barium copper phosphide BaCu₂P₂ in P4/nmm by HSE06 → average DOS within approximately ±0.2 eV of the Fermi level 0.321 states/eV per atom
magnesium scandium oxide MgSc₂O in R3m, (112̄0)-oriented surface, 4.8 Å film by HSE06 → average DOS within approximately ±0.2 eV of the Fermi level 0.811 states/eV per atom
L12 Pd₃Fe by PBEsol → average DOS within approximately ±0.2 eV of the Fermi level 0.888 states/eV per atom, spin polarisation of the electronic states near the Fermi level -51.55 %, highest spin moment of any atom 3.324 μ_B [measured: ordered moment 3 μB (Cu3Au (L1_2) type, ordered, for Fe, extrapolated to 0 K, neutron diffraction and magnetization)]
strontium nickel germanide SrNi₂Ge in R3̄m by OFR2 → average DOS within approximately ±0.2 eV of the Fermi level 0.628 states/eV per atom, mean magnitude of the group velocity on the Fermi surface 4.868 10⁵ m/s
intermetallic SrCa₂Ga₂ in I4/mmm, (100)-oriented surface, 7.3 Å film by r²SCAN+SOC → average DOS within approximately ±0.2 eV of the Fermi level 0.775 states/eV per atom
intermetallic NbPt₂ in I4/mmm, (110)-oriented surface, 7.2 Å film by vdW-DF-cx → average DOS within approximately ±0.2 eV of the Fermi level 0.642 states/eV per atom
intermetallic BaLa₄ in I4/mmm, (101)-oriented surface, 7.3 Å film by HSE06 → average DOS within approximately ±0.2 eV of the Fermi level 1.350 states/eV per atom
intermetallic PtCu₂ in I4₁/amd, (001)-oriented surface, 16.7 Å film by optB88-vdW → average DOS within approximately ±0.2 eV of the Fermi level 0.472 states/eV per atom
intermetallic Sr₂Pd₂Ag in P4/mbm by LDA (remark: doubtful) → average DOS within approximately ±0.2 eV of the Fermi level 0.499 states/eV per atom
intermetallic FeCo₄ in I4/m, (100)-oriented surface, 9.4 Å film by PBEsol → average DOS within approximately ±0.2 eV of the Fermi level 1.128 states/eV per atom, spin polarisation of the electronic states near the Fermi level -70.11 %, highest spin moment of any atom 2.800 μ_B
CaCoNi2Ga4 in R-3m, (11-20) surface, 8.0 Å film by HSE12s → average DOS within approximately ±0.2 eV of the Fermi level 0.378 states/eV per atom
intermetallic WRh₂Cu in I4/mmm, (100)-oriented surface, 3.9 Å film by HSE06 → average DOS within approximately ±0.2 eV of the Fermi level 0.768 states/eV per atom
intermetallic Mo₂Pd₃ in I4/mmm, (110)-oriented surface, 3.8 Å film by r2SCAN → average DOS within approximately ±0.2 eV of the Fermi level 1.120 states/eV per atom
yttrium iron boride YFeB in P4/nmm by PBEsol → average DOS within approximately ±0.2 eV of the Fermi level 0.983 states/eV per atom, spin polarisation of the electronic states near the Fermi level -22.46 %, highest spin moment of any atom 0.797 μ_B
W₃VCN₃ in P3m1 by mBEEF → average DOS within approximately ±0.2 eV of the Fermi level 0.431 states/eV per atom
intermetallic Ca₂Mg₄Zn in R3̄m, (0001)-oriented surface, 14.8 Å film by LDA → average DOS within approximately ±0.2 eV of the Fermi level 0.699 states/eV per atom
intermetallic Pt₄NiAg in P4/mmm, (110)-oriented surface, 5.8 Å film by HSE06 → average DOS within approximately ±0.2 eV of the Fermi level 0.520 states/eV per atom, spin polarisation of the electronic states near the Fermi level -13.31 %, highest spin moment of any atom 1.441 μ_B
intermetallic Ca₂MgNi₂ in Immm, (100)-oriented surface, 12.4 Å film by WC → average DOS within approximately ±0.2 eV of the Fermi level 0.490 states/eV per atom
intermetallic YCoSn in Pnma, (100)-oriented surface, 10.8 Å film by EV93 → average DOS within approximately ±0.2 eV of the Fermi level 0.749 states/eV per atom
barium gallium germanide BaGa₂Ge₂ in I4/mmm, (100)-oriented surface, 17.8 Å film by r2SCAN → average DOS within approximately ±0.2 eV of the Fermi level 0.355 states/eV per atom
intermetallic Pd₃Ag₄ in Immm, (010)-oriented surface, 9.9 Å film by PBEsol → average DOS within approximately ±0.2 eV of the Fermi level 0.505 states/eV per atom
intermetallic MgIr₂Sn₂ in P3̄m1, (0001)-oriented surface, 10.8 Å film by r2SCAN → average DOS within approximately ±0.2 eV of the Fermi level 0.446 states/eV per atom
intermetallic Ti₂Ga₃ in P4/m, (110)-oriented surface, 13.2 Å film by r2SCAN → average DOS within approximately ±0.2 eV of the Fermi level 0.672 states/eV per atom
NbTa₂AsP₂ in Amm2, (010)-oriented surface, 5.0 Å film by r²SCAN+D3(BJ)-ATM → average DOS within approximately ±0.2 eV of the Fermi level 0.488 states/eV per atom
Pd4Ni2Ge2Si in Amm2, (010) surface, 21.7 Å film by r2SCAN → average DOS within approximately ±0.2 eV of the Fermi level 0.282 states/eV per atom
barium copper antimonide BaCu₂Sb₂ in P4/nmm, (100)-oriented surface, 4.6 Å film by HSE06 → average DOS within approximately ±0.2 eV of the Fermi level 0.312 states/eV per atom
intermetallic CaY₂Cu₆ in P6/mmm, (101̄0)-oriented surface, 6.3 Å film by PBEsol (remark: doubtful) → average DOS within approximately ±0.2 eV of the Fermi level 0.742 states/eV per atom
magnesium zinc silicide Mg₂ZnSi in Amm2, (010)-oriented surface, 9.7 Å film by BLYP (remark: doubtful) → average DOS within approximately ±0.2 eV of the Fermi level 0.331 states/eV per atom
intermetallic Ti₂Rh₃Cu in P3̄m1, (101̄0)-oriented surface, 11.1 Å film by HISS → average DOS within approximately ±0.2 eV of the Fermi level 0.413 states/eV per atom
ZrAu2Ga in Fm-3m by GAM (remark: doubtful) → average DOS within approximately ±0.2 eV of the Fermi level 0.371 states/eV per atom, mean magnitude of the group velocity on the Fermi surface 6.807 10⁵ m/s
lanthanum nickel copper oxide La₂NiCuO₆ in R3̄ by HSE06 → average DOS within approximately ±0.2 eV of the Fermi level 0.235 states/eV per atom
calcium tantalum germanide CaTaGe in P4/nmm, (101)-oriented surface, 10.8 Å film by r²SCAN+SOC → average DOS within approximately ±0.2 eV of the Fermi level 0.547 states/eV per atom